First-principles data

Q: What does r2SCAN give for the neutral point defect V_Se in PbSSeSn (P2/m, no. 10) (32-atom supercell)?
A: The mean radial displacement of the defect's first coordination shell (positive outward) is -0.174 Å and the maximum atomic displacement in the host lattice is 0.455 Å.

Q: What does HSE06 give for a (100) film of SrPd4Si4 (about 8 Å thick (on the ordered crystal's own axes), with Pt for the outermost Pd)?
A: The theoretical energy gap is 0.00 eV.

Q: What does HSE06 give for the point defect Na_Li in AlLiPdZr (F-43m, no. 216) (1 out of 8)?
A: The theoretical max. energy gap near EF is 1.061 eV and the theoretical HOMO-LUMO energy gap ΔEHL is 1.061 eV.

Q: What does HSE06 give for Ba2CaPbSe4 (P2/m, no. 10)?
A: The formation energy from the elements is -1.83 eV per atom.

Task: estimate the PBEsol result for BaCsH6Ir (F-43m, no. 216).
Answer: formation energy from the elements -0.53 eV per atom

Task: estimate the PBEsol result for a neutral Se vacancy (site 2 of 5) in Cd8Se7Te (Pm) (32-atom cell).
Answer: theoretical max. energy gap near EF 1.165 eV and theoretical HOMO-LUMO energy gap ΔEHL 1.165 eV

Task: estimate the PBEsol result for CuRh3Y2 (R-3m, no. 166).
Answer: elastic tensor component C33 245.6 GPa, elastic tensor component C44 42.00 GPa and Poisson's ratio (Voigt–Reuss–Hill average) 0.343

Q: What does r2SCAN give for Mo2NbTa8Ti (P-1, no. 2)?
A: The mean atomic volume is 17.5 Å³ per atom.

Task: estimate the PBEsol result for the neutral point defect V_P (5-fold site) in Cu4La3P4 (Immm, no. 71) (33-atom supercell).
Answer: near-Fermi-level density of states (DOS, window half-width ≈ 0.4 eV) 0.412 states/eV per atom

Q: What does r2SCAN give for the neutral point defect V_Fe (next to 6 Fe and 2 Rh) in Fe7Rh (Im-3m, no. 229) (32-atom supercell)?
A: The mean radial displacement of the defect's first coordination shell (positive outward) is -0.093 Å and the maximum atomic displacement in the host lattice is 0.104 Å.

Q: What does HSE06 give for As2Pd4Sb2Zr3 (I-42m, no. 121)?
A: The theoretical energy gap is 0.66 eV.

Q: What does HSE06 give for the (110) surface of Sr5AgZn4 (P4/mmm) (5.4 Å film) (remark: doubtful: it includes the strain energy of another functional's geometry)?
A: The surface formation energy is 0.46 J m-2.